When Ac2GeAt2 (R-3m) is calculated with r2SCAN+rVV10, the calculated band gap energy E_g of the free-standing monolayer is 0.69 eV and the calculated E_g (monolayer, with SOC) is 0.57 eV. We ran HSE06 on BaSb₂O₄ (C2/m) and found that its calculated band gap energy E_g of the free-standing monolayer is 4.51 eV. When ZrTeS (R3m) is calculated with HSE06, the calculated band gap energy E_g of the free-standing monolayer is 0.45 eV. We ran HSE06 on TlInGe2Cl8 (P-1) and found that its calculated band gap energy E_g of the free-standing monolayer is 4.26 eV. When CrYBr₆ (C2) is calculated with HSE06, the calculated band gap energy E_g of the free-standing monolayer is 3.36 eV. We ran r2SCAN+rVV10 on Nb₂CuS₆ (C2/m) and found that its calculated band gap energy E_g of the free-standing monolayer is 0.00 eV. We ran HSE06 on GaTe (R3m) and found that its calculated band gap energy E_g of the free-standing monolayer is 2.25 eV. When GaInF₄ (C2/c) is calculated with HSE06, the calculated band gap energy E_g of the free-standing monolayer is 4.44 eV. We ran HSE06 on As2O3 (P42/n) and found that its calculated band gap energy E_g of the free-standing monolayer is 5.21 eV. We ran HSE06 on VCl₂ (vanadous chloride) (P3̄m1) and found that its calculated band gap energy E_g of the free-standing monolayer is 4.37 eV. We ran r2SCAN+rVV10 on Sc₃SBr₇ (P3m1) and found that its calculated band gap energy E_g of the free-standing monolayer is 2.91 eV. We ran HSE06 on EuN₂H₁₄B₂ (Pbcn) and found that its calculated band gap energy E_g of the free-standing monolayer is 2.77 eV. We ran r2SCAN+rVV10 on CrNb2Se6 (P-1) and found that its calculated band gap energy E_g of the free-standing monolayer is 0.00 eV. When MnCl₂ (manganese dichloride) (R3̄m) is calculated with r2SCAN+U+rVV10, the calculated band gap energy E_g of the free-standing monolayer is 3.93 eV and the calculated smallest vertical gap between same-spin bands of the free-standing layer is 4.89 eV. When CdOH (C2/m) is calculated with r2SCAN+rVV10, the calculated band gap energy E_g of the free-standing monolayer is 1.63 eV and the calculated monolayer direct band gap is 2.66 eV. We ran r2SCAN+rVV10 on Rh₂Ba₈F (C2/m) and found that its calculated band gap energy E_g of the free-standing monolayer is 0.00 eV. When Pb2CdO2BrCl (Cm) is calculated with r2SCAN+rVV10, the calculated band gap energy E_g of the free-standing monolayer is 3.51 eV and the calculated E_g (monolayer, with SOC) is 3.24 eV. We ran HSE06 on Pd₂NiSe₆ (C2/m) and found that its calculated band gap energy E_g of the free-standing monolayer is 0.81 eV.